r²SCAN+rVV10 gives a Cl atom (bonded to Mo; accepting an H bond from O) of intact adsorbed MoOCl4 on amorphous HfO2 with 6.7 OH per nm² (coverage 0.84 per nm²) (remark: one small patch, and a learned potential made the glass; at best metastable, as a reacted form is lower; a bond of the surface opens) a length of the Cl–Mo bond of 2.62 Å, a d(H···A) of the H-bond accepted from O of 1.96 Å and a z − z(top heavy atom of the adsorbate-free surface) of -0.5 Å. r²SCAN+rVV10 predicts that a Cl atom (bonded to Mo; one of 4 alike) of gaseous tetrachlorooxomolybdenum (MoOCl4) (one molecule in free space) has a length of the Cl–Mo bond of 2.29 Å. r²SCAN+rVV10 predicts that a Cl atom (in Cl3MoO; bonded to Mo, and to Cu of the surface; one of 2 alike) of the adsorbed product of the step MoOCl4 → MoOCl3* + Cl* on clean (111) surface of copper (adsorbed at a surface density of 1.14 × 10¹⁴ per cm²) (remark: may be in another magnetic state; the product may have lower forms) has a length of the Cl–Mo bond of 2.43 Å, a chlorine–copper bond distance to the surface of 2.43 Å and a z − z(top heavy atom of the adsorbate-free surface) of 2.5 Å. r²SCAN+rVV10 predicts that a Cl atom (in ClMoO; bonded to Mo, and to Mo of the surface) of reacted MoOCl4 (split into ClMoO (on Mo) and 3 × Cl (on Mo)) on clean (110) surface of molybdenum (adsorbed at a surface density of 0.89 × 10¹⁴ per cm²) (remark: other products may be lower) has a length of the Cl–Mo bond of 2.38 Å, a chlorine–molybdenum bond distance to the surface of 2.56 Å and a z − z(top heavy atom of the adsorbate-free surface) of 2.7 Å. r²SCAN+rVV10 gives a Cl atom (in ClMoO2; bonded to Mo) of reacted MoO2Cl2 (split into ClMoO2 (on In and O) and Cl (on In)) on adsorbate-free In2O3(111) in the bixbyite structure (adsorbed at a surface density of 0.56 × 10¹⁴ per cm²) (remark: other products may be lower) a length of the Cl–Mo bond of 2.25 Å and a z − z(top heavy atom of the adsorbate-free surface) of 3.8 Å. r²SCAN+rVV10 predicts that a Cl atom (bonded to Mo, and to Ti of the surface; one of 2 alike) of intact adsorbed MoO2Cl2 on bare TiN(100) (coverage 0.86 per nm²) has a length of the Cl–Mo bond of 2.54 Å, a chlorine–titanium bond distance to the surface of 2.46 Å and a z − z(top heavy atom of the adsorbate-free surface) of 2.5 Å.